Computed values

## CaMg2(PO4)2 [P-3]
HSE06 hybrid DFT results
300 K lattice thermal conductivity (LTC) along a from the Peierls–Boltzmann equation using HSE06: 3.38 W/(m K)
κ_lat along the b axis at room temperature from the phonon Boltzmann equation in HSE06: 3.38 W/(m K)
phonon thermal conductivity along c at room temperature from Boltzmann transport calculations with the HSE06 hybrid functional: 2.96 W/(m K)
phonon mean free path at 50% cumulative lattice thermal conductivity at room temperature (BTE, HSE06): 13.8 nm
mean lattice contribution to the thermal conductivity at room temperature with all elements monoisotopic (Boltzmann equation, HSE06): 3.26 W/(m K)
relative contribution of four-phonon processes to the scattering of heat-carrying modes at room temperature, from the Boltzmann transport equation with HSE06: 25.6 %

## TlInSe2 [Fd-3m]
r2SCAN meta-GGA results
bulk elastic modulus: 49 GPa

## Al5O6(NO2)(OH)2 [P-1]
r²SCAN+rVV10 results
modulus of elasticity in shear: 56 GPa
Young's modulus: 140 GPa

## Sc2ZnC2 [I4/mmm]
r2SCAN meta-GGA results
atomic volume: 13.8 Å³/atom